First-principles data

Mo2C (space group Pbcn), dissolved Rh, rich limits set by the pure elements or spontaneous vacancies, ignoring other compounds / optB86b-vdW on r²SCAN geometries (remark: not checked against measurements) / activation energy for interstitial diffusion at equilibrium under Mo-rich conditions, referenced to the most stable site 4.90 eV / activation energy for interstitial diffusion at equilibrium under C-rich conditions, referenced to the most stable site 5.18 eV
amorphous InGaZnO_x (In/Ga/Zn molar ratio 3/1/2), O atom (bonded to 2 In and 2 Zn; 2.91 Å from the defect) at an O vacancy holding one H (charge -1; as H on metal; the missing O was bonded to 1 In and 2 Zn; nearest metals Zn at 1.8 Å, Zn at 2.0 Å, In at 2.1 Å, In at 3.3 Å and Ga at 3.4 Å) / LAK on r²SCAN geometries (remark: such values missed their lab check; a learned potential made the glass; it may ionize in a larger cell; metals trap two of the electrons, and in HSE06 such forms are almost never as stable as charge +1) / ¹⁷O C_Q 2.57 MHz
supported Sn_3 cluster on bare TiC(100), energetically preferred 3D or upright adsorption geometry / r²SCAN+rVV10 / closest Sn···Sn contact within the cluster 2.76 Å / nearest-neighbour distance to surface C 2.16 Å / Bader net charge on the supported cluster (positive = electron-deficient) 0.51 e / cluster net spin magnetic moment from Hirshfeld analysis 0.0 μ_B / adhesion energy of the cluster to the support, without cluster relaxation energy (positive = attractive) 3.67 eV
ordered In₀.₂₅Al₀.₇₅P (space group P-43m, #215), C_P, ordered phase of the alloy / r²SCAN with HSE06 band edges + a hydrogenic model with r²SCAN's band mass (remark: the host's gap may be too narrow; this method missed its lab check) / acceptor ionization energy (0/-) 0.14 eV / (0/-) charge transition level below the CBM 2.26 eV
S_Ti in Ti₅Si₃(0001) (Si/Ti-terminated, site depth 3.8 Å) / rev-vdW-DF2 / S height above the topmost atoms of the clean surface -3.86 Å / displacement Δr of S from its nominal lattice site 0.66 Å / nearest-neighbor S–Si distance 2.37 Å / nearest-neighbor S–Ti distance 2.46 Å / Bader net atomic charge Q(S) -1.22 e / maximum host-atom displacement Δr_max 0.31 Å
otherwise clean In0.5Ga0.5As(110), reaction H* + H* → H2(g) (recombinative desorption) at two bonded surface atoms (Ga-H and As-H), 1.46 nm² cell / transition-state theory on ωB97M-V//r²SCAN+rVV10 (remark: r2SCAN+rVV10 missed its lab check on barriers; a higher saddle may lie on the way; one random arrangement of the alloy) / common logarithm of the reaction rate constant over the barrier (s⁻¹) at T = 400 °C 1.8 / common logarithm of the reaction rate constant over the barrier (s⁻¹) at T = 550 °C 3.8 / common logarithm of the reaction rate constant over the barrier (s⁻¹) at T = 700 °C 5.3
Al vacancy near the interface of SiO₂ on polar Al₀.₂₅Ga₀.₇₅N surfaces, Al₀.₂₅Ga₀.₇₅N side of interface 1 (metal face (0001), against SiO₂), 5.9 Å deep, coordinated by 4 N / TASK (remark: one site in one model; one charge is only metastable; the defect moves or rebonds away from this site; includes a wider rearrangement of the stack; not converged with the cell's size; an unsure charge correction; the same calculation in HSE06 missed its lab check) / +4/+3 CTL relative to the Al₀.₂₅Ga₀.₇₅N VBM -0.36 eV
α-alumina (space group R-3c, #167), Re_Al, total spin moment of 3 μB in the +1 charge state and 2 μB in the 0 charge state / HISS (remark: such values missed their lab check) / lattice relaxation energy in charge state +1, starting from the relaxed structure of charge state 0 1.14 eV / S (q = +1, from the q = 0 geometry) 13 / effective harmonic phonon energy of the q = +1 potential energy curve in the +1/0 configuration coordinate diagram 82 meV / lattice relaxation energy in charge state 0, starting from the relaxed structure of charge state +1 1.12 eV / S (q = 0, from the q = +1 geometry) 13 / effective harmonic phonon energy of the q = 0 potential energy curve in the +1/0 configuration coordinate diagram 80 meV
amorphous InGaZnO_x (In/Ga/Zn molar ratio 2/1/3), In atom (neighbours O at 2.04, 2.15, 2.22 and 2.24 Å; H at 1.78 Å; nearest metal Ga at 3.07 Å; 1.78 Å from the defect) at an O vacancy holding one H (charge -1; as H on metal; the missing O was bonded to 2 In and 1 Ga; nearest metals In at 1.9 Å, Ga at 1.9 Å, In at 2.4 Å, Zn at 2.6 Å and Zn at 3.3 Å) / r2SCAN (remark: such values missed their lab check, which had only other elements; a learned potential made the glass; it may ionize in a larger cell; metals trap two of the electrons, and in HSE06 such forms are almost never as stable as charge +1; the sign means little, as η is near 1) / ¹¹⁵In C_Q -268 MHz / asymmetry parameter of the nuclear quadrupole interaction 0.96
amorphous phase of Hf₂Si₂O₅N₂, one H2 molecule, guest in the most stable position of one cell, its centre 2.59 Å from the nearest atom of the empty glass, nearest guest–host pair H–Hf at 2.58 Å / PBE0-D3(BJ) on r²SCAN+rVV10 geometries (remark: not checked against measurements; a learned potential made the glass) / incorporation energy relative to the isolated gas species (negative if bound) -0.31 eV
hydroxylated monoclinic HfO2(-111), with 2.3 terminal OH, 2.3 bridging OH and 2.3 H2O per nm², C atom (in C5H7O2; bonded to H and 2 C) of reacted acetylacetone (enol) (split into C5H7O2 (on Hf) and H (on O)), coverage 0.76 per nm² / r²SCAN ΔSCF on r²SCAN+rVV10 geometries (remark: its lab check passed, but had no case like this; other products may be lower) / C 1s core-level binding energy (CLBE, from the surface's pre-adsorption vacuum level, aligned to one measured peak) 289.01 eV
monoclinic zirconia, (La_Zr–N_O) defect complex, lowest-energy configuration for each charge state / HSE06 (remark: its two charges lie on unlike sites or axes; not checked against measurements) / (+/0) charge transition level above the VBM 2.09 eV / pressure derivative of the (+1/0) level position above the valence-band maximum -8 meV/GPa / pressure coefficient of the (+1/0) transition level relative to the conduction band, as depth below the CBM 4 meV/GPa
one Cl atom on free-standing monolayer 1H-MoS2 with two S vacancies, one in each face and as close as they can be, where it lands / r²SCAN+rVV10 / highest harmonic wavenumber of the guest with the sheet frozen 282 cm-1 / harmonic frequency of the adsorbate's 2nd highest mode (frozen substrate) 278 cm-1 / 3rd largest harmonic wavenumber from the guest-only partial Hessian (sheet fixed) 274 cm-1
B1 magnesium oxide, (Sc_Mg–V_Mg) defect complex, charge -1, atom: O with 4 Mg at 2.00 to 2.11 Å and 1 Sc at 2.03 Å, 2.0 Å from the defect / r²SCAN ΔSCF (remark: such values missed their lab check) / O 1s BE shift vs. pristine crystal -0.67 eV / O 1s BE shift due to initial-state effects, relative to the perfect lattice -0.46 eV / screening contribution to the O 1s binding-energy shift with respect to the pristine crystal -0.21 eV
fully CH₃-functionalized Si(111), one CH₃ per top-layer atom, surface C atom (bonded to 3 H, and to F of the adsorbate; 2.6 Å above the adsorbate-free surface's top heavy atom) beside reacted F2 (split into CH3F (with CH3 from the slab, with no bond to the surface) and F (on Si)), areal coverage of 0.87 per square nanometer / r²SCAN ΔSCF on r²SCAN+rVV10 geometries (remark: other products may be lower) / C 1s core-level binding energy (CLBE, from the surface's pre-adsorption vacuum level, aligned to one measured peak) 291.91 eV
gallium zinc oxide (amorphous, 2 Ga per 1 Zn), O atom (bonded to 3 Ga; to 3 Ga and 1 Zn without the defect; 2.78 Å from the defect) at an O vacancy holding two H (charge +2; as one H on metal and a hydroxyl; the missing O was bonded to 2 Ga and 1 Zn; nearest metals Zn at 1.7 Å, Ga at 1.8 Å, Ga at 3.1 Å, Ga at 3.3 Å and Ga at 3.3 Å) / LAK on r²SCAN geometries (remark: such values missed their lab check; a learned potential made the glass; includes a lasting rearrangement of the glass) / ¹⁷O C_Q 4.99 MHz